Computed values

ZnGeF$_{6}$ [R$\bar{3}$] / DD-RSH-CAM with spin-orbit coupling / theoretical minimum direct energy gap less the fundamental gap with the dielectric-dependent range-separated hybrid DD-RSH-CAM 0.00 eV
LiBF$_{4}$ [Cmcm] / DD-RSH-CAM / theoretical minimum direct energy gap less the fundamental gap with the dielectric-dependent range-separated hybrid DD-RSH-CAM 0.04 eV
cubic Rb₂NaBiBr₆ [Fm3̄m] / DD-RSH-CAM with spin-orbit coupling / theoretical minimum direct energy gap less the fundamental gap with the dielectric-dependent range-separated hybrid DD-RSH-CAM 0.32 eV
Sr$_{3}$Lu$_{4}$O$_{9}$ [C2/m] / DD-RSH-CAM with spin-orbit coupling / theoretical minimum direct energy gap less the fundamental gap with the dielectric-dependent range-separated hybrid DD-RSH-CAM 0.03 eV
Sr$_{3}$SnSe$_{4}$ [Cmc2$_{1}$] / DD-RSH-CAM with spin-orbit coupling / theoretical minimum direct energy gap less the fundamental gap with the dielectric-dependent range-separated hybrid DD-RSH-CAM 0.00 eV
NaAlTe$_{2}$ [I$\bar{4}$2d] / DD-RSH-CAM with spin-orbit coupling / theoretical minimum direct energy gap less the fundamental gap with the dielectric-dependent range-separated hybrid DD-RSH-CAM 0.00 eV
cubic RbK₃Cl₄ [Im3̄m, #229] / DD-RSH-CAM with spin-orbit coupling / theoretical minimum direct energy gap less the fundamental gap with the dielectric-dependent range-separated hybrid DD-RSH-CAM 0.00 eV
LuGeCl$_{7}$ [P$\bar{3}$] / DD-RSH-CAM with spin-orbit coupling / theoretical minimum direct energy gap less the fundamental gap with the dielectric-dependent range-separated hybrid DD-RSH-CAM 0.00 eV
CsLuZn3Se5 [R3m] / DD-RSH-CAM with spin-orbit coupling / theoretical minimum direct energy gap less the fundamental gap with the dielectric-dependent range-separated hybrid DD-RSH-CAM 0.07 eV
zabuyelite (Li$_{2}$CO$_{3}$) / DD-RSH-CAM / theoretical minimum direct energy gap less the fundamental gap with the dielectric-dependent range-separated hybrid DD-RSH-CAM 0.12 eV
Ba2PbCl6 [P-62m] / DD-RSH-CAM with spin-orbit coupling / theoretical minimum direct energy gap less the fundamental gap with the dielectric-dependent range-separated hybrid DD-RSH-CAM 0.45 eV
K5AgP2 [R-3m] / DD-RSH-CAM with spin-orbit coupling / theoretical minimum direct energy gap less the fundamental gap with the dielectric-dependent range-separated hybrid DD-RSH-CAM 0.16 eV